Calculated properties

When the (110) surface of MnFe3 (P4/mmm) (7.8 Å film) is calculated with PBEsol, the mean NN distance is 2.383 Å, the geometric slab thickness excluding atomic radii is 5.827 Å and the shortest interatomic contact is 2.377 Å.
We ran r²SCAN on the (110) surface of Cu<sub>4</sub>ScZr<sub>3</sub> (P4/mmm) (film thickness 6.8 Å) and found that its mean NN distance is 2.699 Å, its geometric slab thickness excluding atomic radii is 4.951 Å and its shortest interatomic contact is 2.645 Å.
When the (001) surface of CoSe2 (Fd-3m) (7.2 Å film) is calculated with PBEsol, the mean NN distance is 2.261 Å, the geometric slab thickness excluding atomic radii is 4.776 Å and the shortest interatomic contact is 2.202 Å.
When the (001) surface of titanium aluminide (I4<sub>1</sub>/amd) (film thickness 10.9 Å) is calculated with r²SCAN, the mean NN distance is 2.717 Å, the geometric slab thickness excluding atomic radii is 8.719 Å and the shortest interatomic contact is 2.716 Å.
We ran r²SCAN on the (100) surface of NO<sub>5</sub>Sc<sub>5</sub> (C2/m) (film thickness 4.7 Å) and found that its mean NN distance is 2.115 Å, its geometric slab thickness excluding atomic radii is 3.155 Å and its shortest interatomic contact is 2.088 Å.
We ran PBEsol on a (100) thin film of C<sub>2</sub>TaV (~13 Å thick, outermost V replaced by W) and found that its mean NN distance is 2.082 Å, its thickness t measured between outermost atomic centres is 11.11 Å and its shortest interatomic distance between a substituted site and the remainder of the film is 1.978 Å.
We ran r²SCAN on the (110) surface of ordered W<sub>0.4</sub>Mo<sub>0.6</sub> (I4/mmm) (film thickness 6.7 Å) and found that its mean NN distance is 2.666 Å, its geometric slab thickness excluding atomic radii is 4.341 Å and its shortest interatomic contact is 2.653 Å.
When a (110) film of MgYPt2 (about 7 Å thick, with Cd for the outermost Mg) is calculated with PBEsol, the mean NN distance is 2.787 Å, the thickness t measured between outermost atomic centres is 5.036 Å and the shortest interatomic distance between a substituted site and the remainder of the film is 2.827 Å.